Crystal; System; Theory; Remark; Result
amorphous InGaZnO4; "O atom (neighbours Ga at 1.84 Å (which has 3 O), Zn at 1.95 Å (5 O), Zn at 1.98 Å (5 O); 2.53 Å from the defect) at an O vacancy (charge 0; the missing O was bonded to 1 In, 1 Ga and 2 Zn; nearest metals Ga at 1.5 Å, Zn at 1.7 Å, In at 2.3 Å, Zn at 2.6 Å and Zn at 3.3 Å), 1 eV broadening, energy scale calibrated to ZnO's measured peak"; r2SCAN with a full core hole; "such values missed their lab check; a learned potential made the glass"; "O K-edge XANES onset energy at σ = 0.25 Mb 531.69 eV; center of mass of the O K-edge XAS spectrum between 528 and 548 eV 538.76 eV; energy position of peak 1 of 5 in the O K-edge X-ray absorption near-edge structure 534.8 eV; energy position of oxygen K-edge XANES peak 2 of 5 536.3 eV; energy of the 3rd of 5 absorption maxima at the oxygen K edge 538.1 eV; O K-edge XANES peak energy (peak 4 of 5) 541.5 eV"
a-In–Ga–Zn–O with cation ratio In:Ga:Zn = 1:1:2; "O atom (of a hydroxyl; neighbours Zn at 1.93 Å (which has 4 O), Zn at 2.05 Å (5 O), Zn at 2.06 Å (4 O); H at 0.984 Å; 0.98 Å from the defect) at interstitial H (charge +1; as a hydroxyl; nearest metals Zn at 2.3 Å, Zn at 2.6 Å, Zn at 2.6 Å, In at 2.7 Å and In at 2.8 Å), 1 eV broadening, energy scale calibrated to ZnO's measured peak"; r2SCAN with a full core hole; "such values missed their lab check; a learned potential made the glass"; "O K-edge XANES onset energy at σ = 0.25 Mb 533.87 eV; center of mass of the O K-edge XAS spectrum between 528 and 548 eV 539.70 eV; oxygen K-shell absorption peak energy E_p (only peak) 538.7 eV"
amorphous indium-gallium oxide (3:1 In:Ga); "O atom (neighbours In at 2.15 Å (which has 5 O), In at 2.16 Å (5 O), In at 2.30 Å (6 O), In at 2.33 Å (6 O); 1.95 Å from the defect) at an O vacancy (charge +2; the missing O was bonded to 4 In; nearest metals In at 2.0 Å, In at 2.2 Å, In at 2.3 Å, In at 3.0 Å and Ga at 3.2 Å), 1 eV broadening, energy scale calibrated to ZnO's measured peak"; r2SCAN with half a core hole; "such values missed their lab check; a learned potential made the glass"; "O K-edge XANES onset energy at σ = 0.25 Mb 530.89 eV; center of mass of the O K-edge XAS spectrum between 528 and 548 eV 538.26 eV; energy position of peak 1 of 3 in the O K-edge X-ray absorption near-edge structure 532.7 eV; energy position of oxygen K-edge XANES peak 2 of 3 539.4 eV; energy of the 3rd of 3 absorption maxima at the oxygen K edge 546.4 eV"
amorphous In-Ga-Zn oxide (In:Ga:Zn = 4:1:1); "O atom (neighbours Ga at 1.94 Å (which has 4 O), Ga at 1.98 Å (3 O), In at 2.23 Å (6 O), In at 2.41 Å (5 O); 1.71 Å from the defect) at an O vacancy (charge 0; the missing O was bonded to 1 In and 2 Ga; nearest metals Ga at 1.4 Å, In at 1.9 Å, Ga at 2.0 Å, In at 3.5 Å and In at 3.6 Å), 1 eV broadening, energy scale calibrated to ZnO's measured peak"; r2SCAN with half a core hole; "such values missed their lab check; a learned potential made the glass"; "O K-edge XANES onset energy at σ = 0.25 Mb 531.84 eV; center of mass of the O K-edge XAS spectrum between 528 and 548 eV 538.25 eV; energy position of peak 1 of 2 in the O K-edge X-ray absorption near-edge structure 533.7 eV; energy position of oxygen K-edge XANES peak 2 of 2 537.0 eV"
amorphous In-Ga-Zn oxide (In:Ga:Zn = 3:1:1); O atom (neighbours In at 2.07 Å (which has 5 O), In at 2.18 Å (6 O), In at 2.25 Å (6 O)), defect-free, quenched sample 4, 1 eV broadening, energy scale calibrated to ZnO's measured peak; r2SCAN with half a core hole; "such values missed their lab check; a learned potential made the glass"; "O K-edge XANES onset energy at σ = 0.25 Mb 530.55 eV; center of mass of the O K-edge XAS spectrum between 528 and 548 eV 537.95 eV; energy position of peak 1 of 2 in the O K-edge X-ray absorption near-edge structure 533.3 eV; energy position of oxygen K-edge XANES peak 2 of 2 537.3 eV"
amorphous indium-gallium oxide (1:1 In:Ga); "O atom (of a hydroxyl; neighbours Ga at 1.92 Å (which has 5 O), In at 2.21 Å (6 O), In at 2.52 Å (6 O); H at 0.969 Å; 0.97 Å from the defect) at interstitial H (charge +1; as a hydroxyl; nearest metals Ga at 2.4 Å, In at 2.6 Å, Ga at 2.9 Å, In at 3.0 Å and In at 3.2 Å), 1 eV broadening, energy scale calibrated to ZnO's measured peak"; LAK with a full core hole on r2SCAN geometries; "such values missed their lab check; a learned potential made the glass"; "O K-edge XANES onset energy at σ = 0.25 Mb 533.87 eV; center of mass of the O K-edge XAS spectrum between 528 and 548 eV 539.45 eV; energy position of peak 1 of 2 in the O K-edge X-ray absorption near-edge structure 535.4 eV; energy position of oxygen K-edge XANES peak 2 of 2 539.2 eV"
amorphous In-Ga-Zn oxide (In:Ga:Zn = 5:1:6); O atom (neighbours Zn at 1.91 Å (which has 4 O), Zn at 1.91 Å (4 O), In at 2.04 Å (5 O)), defect-free, quenched sample 3, 1 eV broadening, energy scale calibrated to ZnO's measured peak; r2SCAN with half a core hole; "such values missed their lab check; a learned potential made the glass"; "O K-edge XANES onset energy at σ = 0.25 Mb 531.42 eV; center of mass of the O K-edge XAS spectrum between 528 and 548 eV 538.60 eV; energy position of peak 1 of 2 in the O K-edge X-ray absorption near-edge structure 534.8 eV; energy position of oxygen K-edge XANES peak 2 of 2 544.2 eV"
a-In–Ga–Zn–O with cation ratio In:Ga:Zn = 2:1:2; O atom (neighbours Zn at 2.05 Å (which has 4 O), In at 2.16 Å (5 O), In at 2.32 Å (5 O), In at 2.32 Å (5 O)), defect-free, quenched sample 1, 1 eV broadening, energy scale calibrated to ZnO's measured peak; r2SCAN with half a core hole; "such values missed their lab check; a learned potential made the glass"; "O K-edge XANES onset energy at σ = 0.25 Mb 530.82 eV; center of mass of the O K-edge XAS spectrum between 528 and 548 eV 538.28 eV; energy position of peak 1 of 4 in the O K-edge X-ray absorption near-edge structure 532.7 eV; energy position of oxygen K-edge XANES peak 2 of 4 535.5 eV; energy of the 3rd of 4 absorption maxima at the oxygen K edge 540.2 eV; O K-edge XANES peak energy (peak 4 of 4) 546.3 eV"
amorphous In-Ga-Zn oxide (In:Ga:Zn = 1:2:1); O atom (neighbours Ga at 1.83 Å (which has 4 O), Ga at 1.86 Å (5 O), In at 2.13 Å (5 O)), defect-free, quenched sample 3, 1 eV broadening, energy scale calibrated to ZnO's measured peak; LAK with a full core hole on r2SCAN geometries; "such values missed their lab check; a learned potential made the glass"; "O K-edge XANES onset energy at σ = 0.25 Mb 532.84 eV; center of mass of the O K-edge XAS spectrum between 528 and 548 eV 538.74 eV; energy position of peak 1 of 2 in the O K-edge X-ray absorption near-edge structure 535.3 eV; energy position of oxygen K-edge XANES peak 2 of 2 538.0 eV"
a-In–Ga–Zn–O with cation ratio In:Ga:Zn = 10:1:1; "O atom (neighbours In at 2.02 Å (which has 5 O), In at 2.04 Å (5 O), In at 2.15 Å (4 O); 3.19 Å from the defect) at an O vacancy (charge 0; the missing O was bonded to 2 In and 1 Ga; nearest metals In at 1.7 Å, In at 1.8 Å, Ga at 2.2 Å, In at 3.6 Å and Zn at 3.8 Å), 1 eV broadening, energy scale calibrated to ZnO's measured peak"; r2SCAN with half a core hole; "such values missed their lab check; a learned potential made the glass; it may ionize in a larger cell"; "O K-edge XANES onset energy at σ = 0.25 Mb 531.10 eV; center of mass of the O K-edge XAS spectrum between 528 and 548 eV 538.52 eV; energy position of peak 1 of 4 in the O K-edge X-ray absorption near-edge structure 533.9 eV; energy position of oxygen K-edge XANES peak 2 of 4 537.6 eV; energy of the 3rd of 4 absorption maxima at the oxygen K edge 539.8 eV; O K-edge XANES peak energy (peak 4 of 4) 545.9 eV"
a-In–Ga–Zn–O with cation ratio In:Ga:Zn = 1:3:2; O atom (neighbours Ga at 1.81 Å (which has 4 O), Zn at 1.99 Å (5 O), Zn at 2.03 Å (4 O)), defect-free, quenched sample 1, rearranged to a lower form, 1 eV broadening, energy scale calibrated to ZnO's measured peak; r2SCAN with a full core hole; "such values missed their lab check; a learned potential made the glass"; "O K-edge XANES onset energy at σ = 0.25 Mb 531.51 eV; center of mass of the O K-edge XAS spectrum between 528 and 548 eV 538.63 eV; energy position of peak 1 of 3 in the O K-edge X-ray absorption near-edge structure 533.7 eV; energy position of oxygen K-edge XANES peak 2 of 3 540.8 eV; energy of the 3rd of 3 absorption maxima at the oxygen K edge 543.1 eV"
a-In–Ga–Zn–O with cation ratio In:Ga:Zn = 5:1:3; "O atom (neighbours Ga at 1.86 Å (which has 4 O), Zn at 1.98 Å (4 O), In at 2.19 Å (6 O), In at 2.21 Å (5 O); 3.99 Å from the defect) at an O vacancy (charge 0; the missing O was bonded to 3 In and 1 Zn; nearest metals In at 1.7 Å, In at 1.9 Å, Zn at 2.2 Å, In at 2.7 Å and In at 3.5 Å), 1 eV broadening, energy scale calibrated to ZnO's measured peak"; LAK with a full core hole on r2SCAN geometries; "such values missed their lab check; a learned potential made the glass"; "O K-edge XANES onset energy at σ = 0.25 Mb 532.44 eV; center of mass of the O K-edge XAS spectrum between 528 and 548 eV 538.79 eV; energy position of peak 1 of 2 in the O K-edge X-ray absorption near-edge structure 534.6 eV; energy position of oxygen K-edge XANES peak 2 of 2 543.7 eV"
amorphous In-Ga-Zn oxide (In:Ga:Zn = 2:1:1); O atom (neighbours In at 2.07 Å (which has 5 O), In at 2.12 Å (6 O), In at 2.15 Å (6 O)), defect-free, quenched sample 1, 1 eV broadening, energy scale calibrated to ZnO's measured peak; r2SCAN with a full core hole; "such values missed their lab check; a learned potential made the glass"; "O K-edge XANES onset energy at σ = 0.25 Mb 530.86 eV; center of mass of the O K-edge XAS spectrum between 528 and 548 eV 538.38 eV; energy position of peak 1 of 5 in the O K-edge X-ray absorption near-edge structure 533.0 eV; energy position of oxygen K-edge XANES peak 2 of 5 535.4 eV; energy of the 3rd of 5 absorption maxima at the oxygen K edge 539.6 eV; O K-edge XANES peak energy (peak 4 of 5) 543.1 eV"
amorphous In-Ga-Zn oxide (In:Ga:Zn = 3:1:2); O atom (neighbours In at 2.04 Å (which has 5 O), In at 2.07 Å (5 O), In at 2.08 Å (5 O)), defect-free, quenched sample 3, 1 eV broadening, energy scale calibrated to ZnO's measured peak; LAK with a full core hole on r2SCAN geometries; "such values missed their lab check; a learned potential made the glass"; "O K-edge XANES onset energy at σ = 0.25 Mb 531.49 eV; center of mass of the O K-edge XAS spectrum between 528 and 548 eV 538.46 eV; energy position of peak 1 of 2 in the O K-edge X-ray absorption near-edge structure 533.3 eV; energy position of oxygen K-edge XANES peak 2 of 2 546.7 eV"
amorphous Ga2O3; O atom (neighbours Ga at 1.91 Å (which has 5 O), Ga at 1.94 Å (5 O), Ga at 1.96 Å (5 O)), defect-free, quenched sample 4, 1 eV broadening, energy scale calibrated to ZnO's measured peak; r2SCAN with a full core hole; "such values missed their lab check; a learned potential made the glass"; "O K-edge XANES onset energy at σ = 0.25 Mb 532.38 eV; center of mass of the O K-edge XAS spectrum between 528 and 548 eV 539.00 eV; energy position of peak 1 of 3 in the O K-edge X-ray absorption near-edge structure 534.2 eV; energy position of oxygen K-edge XANES peak 2 of 3 539.6 eV; energy of the 3rd of 3 absorption maxima at the oxygen K edge 542.6 eV"
amorphous In-Ga-Zn oxide (In:Ga:Zn = 4:2:3); O atom (neighbours In at 2.10 Å (which has 6 O), In at 2.11 Å (6 O), In at 2.17 Å (6 O), Zn at 2.34 Å (5 O)), defect-free, quenched sample 2, 1 eV broadening, energy scale calibrated to ZnO's measured peak; r2SCAN with a full core hole; "such values missed their lab check; a learned potential made the glass"; "O K-edge XANES onset energy at σ = 0.25 Mb 531.36 eV; center of mass of the O K-edge XAS spectrum between 528 and 548 eV 538.27 eV; energy position of peak 1 of 2 in the O K-edge X-ray absorption near-edge structure 533.1 eV; energy position of oxygen K-edge XANES peak 2 of 2 539.1 eV"